r2SCAN on HSE06 geometries run on tetragonal SrTiO₃, Mo substitutional on Ti, charge 0, spin 1, about C4h symmetry, nucleus: Ti with 6 O at 1.93 to 2.00 Å, 3.93 Å from the atom with the most spin, mean of 4 alike (remark: hardly checked against measurements for such a metal; much of the isotropic part may be the PAW potential's error; some of the distortion may be the host's own; the orbital term is left out, and may be large; in a test radical the isotropic part was over 25% off the all-electron value) finished: isotropic part of the ⁴⁷Ti hyperfine tensor = 0.86 MHz
PBEsol on HSE06 geometries run on rutile TiO₂, Tc substitutional on Ti, charge +2, spin 1/2, about C2 symmetry, nucleus: Ti with 6 O at 1.93 to 2.07 Å, 3.63 Å from the atom with the most spin, mean of 4 alike (remark: hardly checked against measurements for such a metal) finished: isotropic part of the ⁴⁷Ti hyperfine tensor = -3.60 MHz, ⁴⁷Ti anisotropic hyperfine coupling b (A∥ = a + 2b) = -0.47 MHz